First-principles data

Compound  Case  Functional  Remark  Result
Co(PF$_3$)$_3$ adsorbed on the Co/Si-terminated CoSi$_2$(110) surface  -  rev-vdW-DF2  -  d(Co_ads–Si_surf), shortest 2.35 Å; shortest Co-Co bond length at the adsorbate/surface interface 2.68 Å; maximum Co-P bond length within the adsorbate 2.09 Å; F-P bond length of the adsorbed species 1.58 Å
Co(CO)(NO) on the Co/Si-terminated CoSi(100) surface at an initial Si adatom coverage of 15.4 nm⁻²  periodic surface cell of 1.17 square nanometres  rev-vdW-DF2  the surface itself rearranges; the layer rearranges into a higher form than its reference, and a lower one may exist  d(Co_ads–Si_surf), shortest 2.27 Å; d(N_ads–Si_surf), shortest 1.79 Å; d(O_ads–Si_surf), shortest 1.72 Å; Co-C bond length of the adsorbed species 1.76 Å; C-O bond length of the adsorbed species 1.16 Å; Co-N bond length of the adsorbed species 1.82 Å